Computed values

Within LAK with a full core hole on r²SCAN geometries, an O atom (neighbours Ga at 1.80 Å (which has 4 O), Ga at 1.82 Å (4 O), Zn at 1.97 Å (5 O)) in amorphous Ga-Zn oxide (Ga:Zn = 5:1) (defect-free, quenched sample 7, 1 eV broadening, energy scale calibrated to ZnO's measured peak) (remark: not checked against measurements; a learned potential made the glass) is found to have an O K-edge XAS peak cross-section (1st of 3 peaks) of 0.91 Mb, a maximum cross-section σ_max of O K-edge absorption peak 2 of 3 of 0.90 Mb and a σ_abs at the 3rd of 3 O K-edge peaks of 0.49 Mb.
Within PBEsol ΔSCF on r²SCAN+rVV10 geometries, a surface Al atom (bonded to 6 Ni and 2 Al, and to O of the adsorbate; 0.2 Å above the adsorbate-free surface's top heavy atom) beside intact adsorbed WOCl4 on clean NiAl(110) slab (coverage 1.08 per nm²) (remark: its lab check passed, but had no case like this; partly dissociated, with a bond stretched by over 18%) is found to have an Al 2p3/2 chemical shift referenced to the substrate's own Al 2p3/2 line of 0.43 eV.
The F_i–Mg_Si center in 4H-silicon carbide (on the hexagonal site of Si, net spin 1 μB at charge -2 and 0 μB at charge -3) was studied in HISS (remark: one charge is never the lowest (negative U); the pair isn't bound at some charges; this method missed its lab check), where its charge-state transition level (-2/-3) referenced to the VBM equals 2.48 eV and its charge-state transition level (-2/-3) under the CBM equals 1.20 eV.
Within r²SCAN on HSE06 geometries, Be_In in bixbyite indium oxide (charge 0, spin 1/2, on the In site with 6 O at a mean 2.19 Å, about C1 symmetry, nucleus: In with 6 O at 2.09 to 2.21 Å, 2.18 Å from the atom with the most spin) (remark: a lower, rearranged state exists) is found to have an e²Qq/h of ¹¹⁵In of -158 MHz and a Voronoi spin population of the atom of -0.009 electrons.
A freestanding nanowire (growth direction [2-1-10], diameter 1.35 nm) of Al3Ir in P63/mmc (40 atoms per repeat, as Al30Ir10) was studied in r2SCAN (remark: not checked against measurements), where its energy per atom relative to the bulk crystal at 0 K equals 0.483 eV per atom and its surface excess energy based on nominal area at 0 K equals 1.71 J/m².
sulfur substituted into the Σ9 (221)[1-10] symmetric tilt grain boundary of fcc copper (one S atom per 0.39 nm² of boundary, pulled along its normal at 0 K with the lateral lattice held, 80-site bicrystal 5.1 Å across at its narrowest with boundaries 12 Å apart, strain counted from the clean bicrystal's length) was studied in r2SCAN, where its distance between the Cu-S neighbours that the load stretches most (at the highest stress) equals 3.29 Å, its radius of the largest empty sphere at the stress maximum, to the nearest atomic centre equals 2.2 Å and its maximum sideways shift between adjacent atoms at the stress peak equals 0.2 Å.
Within RPBE, an adsorbed gold cluster of 5 atoms on clean RuAl(110) (lowest form found, unreacted with the surface) (remark: the same calculation in r2SCAN+rVV10 missed its lab check; a larger cell may hold a lower, longer shape) is found to have an energy cost of splitting off one atom as an isolated adatom of 0.05 eV.
Within r2SCAN, Cr on Al's site in wurtzite AlN in P63mc (net spin 1 μB at charge +2 and 2 μB at charge +1) (remark: such values missed their lab check) is found to have a FWHM at 0 K of the luminescence from electron capture by a centre of charge +2 of 0.59 eV.
Within r2SCAN, an O atom (bonded to 3 Ga; 3.11 Å from the defect) at an O vacancy holding one H (charge +1; as H on metal; the missing O was bonded to 2 Ga and 2 Zn; nearest metals Ga at 2.2 Å, Zn at 2.4 Å, Ga at 2.4 Å, Zn at 2.6 Å and Ga at 3.5 Å) in non-crystalline Ga-Zn oxide of metal composition Ga:Zn = 2:1 (remark: not checked against measurements; a learned potential made the glass; without the cell's charged background, about 0.2 eV higher per unit of positive charge; with the core hole its sign may differ) is found to have an O 1s binding energy shift without final-state effects, relative to the O average in the defect-free film of -0.41 eV and an initial-state chemical shift of the O 1s XPS binding energy from the same atom's defect-free value of 0.11 eV.
The reaction NH2* + H2O → OH* + NH3 (surface group's replacement) on amorphous Si2N2O with 1.7 NH2, 3.4 OH and 3.4 NH per nm² (1.18 nm² cell) was studied in r²SCAN+rVV10 (remark: not checked against measurements; one patch of a glass that a learned potential made), where its energy change on reactant adsorption (adsorbed minus separated) equals -0.92 eV and its ΔE_rxn (separated reactants → separated products, best site found) equals -0.50 eV.
Within HSE06 on r²SCAN geometries, an O atom (bonded to 2 In and 1 Ga; 2.82 Å from the defect) at an O vacancy holding one H (charge -1; as H on metal; the missing O was bonded to 3 In; nearest metals In at 1.7 Å, In at 1.7 Å, In at 2.2 Å, Zn at 3.1 Å and Zn at 3.3 Å) in a-InGaZnO4 at a low density of 4.75 g/cm³ (remark: such values missed their lab check; a learned potential made the glass; it may ionize in a larger cell; metals trap two of the electrons, and in HSE06 such forms are almost never as stable as charge +1) is found to have a NQCC C_Q for ¹⁷O of 2.88 MHz.
Within ωB97M-V/SMD//B3LYP-D4 with no outer waters, [WOCl2(OH)2(H2O)]- (solvent: water) (distorted octahedral, doublet) is found to have a W spin population of 0.96.
Within r²SCAN-D4/SMD//B3LYP-D4, HF2⁻-induced splitting of Si(OH)3-Ge(GeH3)3 (SiGe model cluster) at its Si–Ge bond under aqueous conditions (3 further explicit waters, etchant at 1 mol/L, associative path) (remark: this method missed its lab check) is found to have a relative Gibbs energy of the post-reaction complex (25 °C, separated reactants as zero) of -87.1 kJ mol⁻¹.
Within PBEsol at r²SCAN's lattice, Be on Ga's site next to P on N's site in wurtzite GaN in P63mc (charge 0, Cs symmetry, local vibrational mode: the 2nd highest of 6, mostly of atoms other than the defect's Be, in a phonon gap) (remark: its lab check passed, but had no case like this) is found to have a ν_harm of 436 cm-1.
Within r²SCAN+rVV10, the removal of one surface atom as GeCl4(g) on Ge(110), with one H on each top Ge atom, after replacing 8.8 H per nm² by Cl (1.36 nm² cell) (remark: not checked against measurements; an upper bound) is found to have an E_rem, lowest value among the sites found, any ligands sourced from the surface of 2.30 eV.
F in-diffusion at the Al-terminated (110) surface of γ-TiAl (indices of the four-atom cell, the most weakly bound atom of an adsorbed layer of 4.4 F atoms/nm² (3 per cell), with the others left on the surface, from its most stable site on the surface to that up to 2.15 Å deep) was studied in r²SCAN+rVV10 on rescaled rev-vdW-DF2 geometries (remark: not checked against measurements; the slab may have a lower magnetic state; the saddle leads to a state with another adatom moved), where its overall activation energy (no ZPE) equals 2.57 eV.
The N_C–B_C center in diamond (carbon) (charge -1, spin 1/2, about Cs symmetry) was studied in r²SCAN on HSE06 geometries, where its total spin population on the B atoms equals 0.00 electrons, its total spin population on the C atoms equals 0.80 electrons and its total spin population on the N atoms equals 0.20 electrons.
Within rev-vdW-DF2, an ordered monolayer of the phosphonic acid C6H7O3P (R-PO(OH)2 → RPO3* + H2, R = phenyl) on bare Ag(111) surface (4.63 molecules per nm², 2 per cell) (remark: not checked against measurements) is found to have an energy change per molecule on reaction of the gas with the uncoated surface (negative if energy is released) of 0.05 eV, a grafting energy per unit area from the vapour onto the ungrafted surface (negative = favourable) of 0.2 eV/nm² and a work function of the unfunctionalized surface of 4.78 eV.
Within HISS, O vacancy close to the GaAs(110)/HfO2 interface (4.2 Å into the amorphous HfO2 from interface 1, the upper (110) face of GaAs against HfO2, at a site bonded to 4 Hf, Fermi level at the VBM of GaAs, against O2 molecules) (remark: one site in one model; not converged with the cell's size; not checked against measurements) is found to have a formation energy (q = +1) of 6.33 eV.
Within HSE06 on r²SCAN+rVV10 geometries, P/N co-substituted anatase TiO2 with 1 P on the Ti sublattice and 1 N on the O sublattice per 16 f.u. (lowest arrangement found, stress-free, space group P1) (remark: not checked against measurements) is found to have a calculated band gap of 3.4 eV.
the short-circuited IrAl(001)/wz-Ga0.67Sc0.33N(0001)/IrAl(001) heterostructure with each electrode terminated by its Al plane (8 cation planes thick, ordered alloy with zigzag chains of the rarer cation, CsCl-type IrAl strained to fit the film, abrupt single-domain model) was studied in PBEsol with a finer k-mesh on r²SCAN+rVV10 geometries (remark: the same calculation in HSE06 missed its lab check), where its φ_Bn at the interface where P points from the electrode into the film equals 0.45 eV, its electron Schottky barrier height with polarization pointing toward the interface equals 1.63 eV, its hole injection barrier at the electrode from which the polarization points away equals 2.61 eV and its p-type Schottky barrier with polarisation pointing towards the interface equals 1.43 eV.
The reaction O-H* + Si2Cl6 → O-Si(SiCl3)Cl2* + HCl (first ligand exchange; SiCl3 = trichlorosilyl) on α-quartz SiO2(10-10) with 7.6 vicinal silanols per nm² (1.31 nm² cell) was studied in transition-state theory on HSE06-D3(BJ)//r²SCAN+rVV10 (remark: r2SCAN+rVV10 missed its lab check on barriers), where its lg(k/s⁻¹) for passage over the barrier from the adsorbed state at 300 °C equals 6.1 and its lg(k/s⁻¹) for passage over the barrier from the adsorbed state at 400 °C equals 6.9.
F trapped at a vacancy of N in Nb4N3 in I4/mmm (the lowest of the inequivalent N sites, F next to 6 Nb, including the vacancy's formation, F taken from F2 gas, removed N referred to the pure element) was studied in RPBE on rescaled r²SCAN geometries (remark: not checked against measurements), where its dissolution energy neglecting zero-point vibrations equals 0.25 eV and its E_sol incl. r2SCAN ZPE equals 0.27 eV.
Within r²SCAN+rVV10, the reaction B(C2H5)2* → BH(C2H5)* + C2H4(g) (β-hydride elimination; the group's β H atom goes to the B atom that bore the alkyl) at the two atoms of one dimer (Ge-B(C2H5)2 and Ge-H) on otherwise H-covered Si(001)-2×1, with its top layer of Ge (2.36 nm² cell) is found to have a length of the newly formed H–B bond in the product of 1.20 Å.